Computed values

compound  space group  theory  result
NbMnRh2  Pmmn  DFT (r2SCAN)  maximum integrated spin magnetization within an atomic sphere 3.81 Bohr magnetons
MoPt12In3  P4/mmm  DFT (r2SCAN)  spin wave (SW) bandwidth W_SW 288 meV
C10H12F8  P21/c  hybrid DFT (HSE06)  calculated direct gap E_g^dir 8.81 eV; calculated band gap in the presence of spin-orbit coupling 8.81 eV
Ru3Rh  P-6m2  DFT (r2SCAN)  bulk modulus B 323 GPa
Y2CoNiB2N2  P-4m2  DFT (r2SCAN)  shear modulus 115 GPa; E 290 GPa; Poisson's ratio ν 0.26; ρ 6.37 g/cc; bulk modulus 201 GPa; A^U 0.27
Nb2NiSeS4  Cmcm  r2SCAN+rVV10  volume-normalised absorption cross-section of a small spherical particle in water over 400–700 nm 14 μm²/μm³; volume-normalised absorption cross-section of a small spherical particle in water over 700–1350 nm 3.8 μm²/μm³
LiTa3O8  P21/c  DFT (r2SCAN)  Li-site V_zz -0.033 ×10²¹ V/m²; Li quadrupolar asymmetry parameter η_Q 0.89; modulus of the lithium nuclear quadrupole coupling e²Qq/h 0.032 MHz; max. NQR freq. (Li) 0.018 MHz
Ni3VSeS3  R3m  DFT (r2SCAN)  bulk modulus B 51 GPa
K2Al2O3F2  C2/m  DFT (r2SCAN)  mean atoms-in-molecules (AIM) charge on K 0.88 e; mean atoms-in-molecules (AIM) charge on Al 2.57 e; mean atoms-in-molecules (AIM) charge on O -1.70 e; mean atoms-in-molecules (AIM) charge on F -0.90 e
VCrP2  P-3m1  DFT (r2SCAN)  logarithmic derivative of the magnetic moment with respect to volume 1.55; bulk modulus 113 GPa
MgGa2Se4  I-4  r2SCAN+rVV10 shifted to the HSE06 gap  energy at which direct absorption first reaches 1 per micrometre 3.00 eV; calculated onset–gap separation (E_onset − E_gap) 0.03 eV; energy at which direct absorption first reaches 10 per micrometre 3.73 eV; direct optical absorption coefficient α at λ = 589 nm 0.00 per μm; limiting efficiency of a 0.5-micrometre-thick solar cell based on the direct absorption spectrum 4.5 %
AuSeO3  P-1  r2SCAN+rVV10  elastic constant C11 79.3 GPa; elastic constant C12 29.5 GPa; elastic constant C13 39.0 GPa; elastic constant C22 39.0 GPa; elastic constant C23 17.2 GPa; elastic constant C33 42.7 GPa
FeCo5Zn2B2  P4/mbm  DFT (r2SCAN)  Fermi-level density of states 0.45 per eV per atom
Sc2Fe3Ir  P63/mmc  DFT (r2SCAN)  ΔH_f -0.44 eV per atom
ZnInF4  P1  DFT (r2SCAN)  pressure coefficient of the band gap dE_g/dP 59.5 meV/GPa; calculated V(dE_g/dV) -4.54 eV; calculated a_V (lowest direct gap) -3.73 eV; bulk modulus 76.3 GPa
Mo3NiRh4  I4/mmm  DFT (r2SCAN)  ε_2^inter(0.5 eV) 110; ε_2^inter(0.75 eV) 81; ε_2^inter(1 eV) 74; ε_2^inter(1.25 eV) 59; ε_2^inter(1.5 eV) 56; ε_2^inter(2 eV) 43